Simulation summary

PBE0@PBE gives a (110) film of InSb (about 9 Å thick, with As for the outermost Sb) a valence band maximum below the vacuum level of 5.35 eV.

PBEsol predicts that the zincblende aluminum phosphide(110) surface in F4̄3m (7.7 Å film) has a valence band maximum below the vacuum level of 5.79 eV.

r2SCAN+rVV10 gives the (11-20) surface of wurtzite MgTe in P63mc (9.1 Å film) a valence band maximum below the vacuum level of 6.20 eV.

PBE gives the ordered Sc₀.₆In₀.₄N(010) surface in Immm (4.6 Å film) a valence band maximum below the vacuum level of 4.13 eV.

PBE predicts that the ordered Ge₀.₂₅Si₀.₇₅(112̄0) surface in R3m (7.8 Å film, hydrogen-capped) has a valence band maximum below the vacuum level of 4.65 eV.

rVV10 predicts that a two-dimensional crystal of Pb1 S2 Sn1 in Amm2 (1 layer) (remark: doubtful) has a valence band maximum below the vacuum level of 4.19 eV.

HSE06@PBE gives the ordered Hf₀.₅Zr₀.₅O₂(100) surface in I4̄m2 (4.0 Å film) a valence band maximum below the vacuum level of 8.56 eV.

LDA predicts that a two-dimensional crystal of Ge3 H1 Si1 (with Br for the outermost H) has a valence band maximum below the vacuum level of 5.52 eV.

r²SCAN predicts that a two-dimensional crystal of Ga3 Se1 Te2 has a valence band maximum below the vacuum level of 5.35 eV.

HSE06@PBE predicts that the (100) surface of YAl2N3 in P21/m (11.1 Å film) has a valence band maximum below the vacuum level of 3.57 eV.

PBEsol gives a sheet of InSe a valence band maximum below the vacuum level of 5.44 eV.

HSE06@PBE gives the (11-20) surface of BaSrO2 in R-3m (9.6 Å film) a valence band maximum below the vacuum level of 3.98 eV.

HSE06 predicts that the (010) surface of Al4PAs2Sb in Cm (4.1 Å film) has a valence band maximum below the vacuum level of 6.03 eV.

SCAN gives the (0001) surface of hexagonal diamond Si in P63/mmc (9.5 Å film, hydrogen-capped) a valence band maximum below the vacuum level of 4.86 eV.

r2SCAN+D3(BJ) gives a two-dimensional crystal of ordered Hf₀.₅Zr₀.₅S₁.₅Te₀.₅ in Cm (2 layers) (remark: doubtful) a valence band maximum below the vacuum level of 5.18 eV.

PBE predicts that the diamond-cubic germanium(111) surface (19.7 Å film, hydrogen-capped) has a valence band maximum below the vacuum level of 3.86 eV.

revPBE predicts that the (100) surface of In5P3Bi2 in I-4m2 (4.4 Å film) has a valence band maximum below the vacuum level of 4.11 eV.

HSE06@PBE gives a two-dimensional crystal of S1 Se1 Zr1 in P3m1 (5 layers) (remark: doubtful) a valence band maximum below the vacuum level of 6.21 eV.

rev-vdW-DF2 predicts that the As2 In3 P1(100) surface in I4̄m2 (4.3 Å film) has a valence band maximum below the vacuum level of 5.11 eV.

r²SCAN gives a (100) slab of zirconia (ZrO₂) (about 7 Å thick, with S for the outermost O) a valence band maximum below the vacuum level of 6.93 eV.

RPBE gives the ordered Sc₀.₅Al₀.₅N(101) surface in I4₁/amd (7.7 Å film) a valence band maximum below the vacuum level of 3.20 eV.

LDA predicts that a two-dimensional crystal of Mo2 S4 Se2 W1 in Cm (2 layers) (remark: doubtful) has a valence band maximum below the vacuum level of 5.42 eV.

PBE+D3(BJ) gives a two-dimensional crystal of ordered GaSe₀.₅S₀.₅ in P3̄m1 (2 layers) a valence band maximum below the vacuum level of 5.80 eV.

PBEsol predicts that the Al1 Ga1 N3 Sc1(110) surface in I4mm (8.6 Å film) has a valence band maximum below the vacuum level of 4.17 eV.